Within DFT-HSE06, CaSnCl6 in R-3 (lattice parameters set to CaTiCl6 values) is found to have a computed energy band gap of 4.33 eV.
TlC4O2F2 in P-1 ([010] axis strained by +1.5%, remaining dimensions unchanged) was studied in B3PW91, where its computed energy band gap equals 4.40 eV.
Within DFT-PBEsol, TaHf6 in I4/mmm (remark: doubtful) is found to have a density of electronic states g(E) within roughly 0.2 eV on either side of the Fermi level of 1.494 states/eV per atom.
Fe6Co2Pt3Ni in Amm2 (ε_biax = +1.5% in the (100) plane) was studied in SevenNet-l3i5 (machine-learned potential), where its ΔE vs. the undeformed cell equals 3.674 meV/atom and its half-trace of the in-plane stress tensor (compression negative) equals 2.883 GPa.